First-principles data

With PET-OMat-S (machine-learned potential), we obtain for RuGe4 (P3121, No. 152) (remark: without LO-TO splitting) a highest phonon wavenumber at q = 0 (without LO–TO splitting) of 243 1/cm.
With HSE06, we obtain for Au2CuGe4 (R-3m) a formation enthalpy of 0.17 eV atom⁻¹.
With HSE06, we obtain for MgZrF6 (P4/mmm) a calculated bandgap energy of 1.81 eV.
With PBEsol+D3(BJ), we obtain for Sr2CaCl6 (C2/m, No. 12) a hole effective mass m_h* harmonically averaged over directions of 2.424 mₑ.
Calculations on Ni9GeSb2 (P4/mmm, No. 123) (under uniaxial strain of -2% in the [001] direction) with PBEsol yield an electronic density of states near the Fermi level (within about 0.4 eV) of 0.688 states/eV per atom, a ΔE vs. the undeformed cell of 2.654 meV/atom and a uniaxial stress (tension positive) of -3.480 GPa.
With HSE06, we obtain for MgSc2GeO6 (R3) (on the lattice of MgSc2HfO6) a calculated smallest direct gap of 5.508 eV.
Calculations on C10H10Cl2CdN6O2 (P-1, No. 2) (P = 2 GPa) with r²SCAN+rVV10 yield a calculated bandgap energy of 2.65 eV.
With r²SCAN, we obtain for MnFeSi4 (P4/mmm, No. 123) a net magnetization of 0.16 μ_B/atom.
With r²SCAN, we obtain for Fe2CoPt (I4/mmm, No. 139) an electronic density of states near the Fermi level (within about 0.2 eV) of 0.866 states/eV per atom, an average band velocity magnitude at E_F of 3.664 10⁵ m/s, a spin polarisation near the Fermi level of -69.73 % and a largest local magnetic moment (spin contribution) of 2.982 Bohr magnetons.
Calculations on Mn2IrCo2AuAl2 (Imma) with PBEsol yield a volume per atom of 13.0 Å³ per atom.
With HSE06, we obtain for CoPd2NiSi4 (Pm, No. 6) a calculated bandgap energy of 0.00 eV.
Calculations on KCN (R3m, No. 160) with LDA yield a hole effective mass m_h* harmonically averaged over directions of 2.964 mₑ.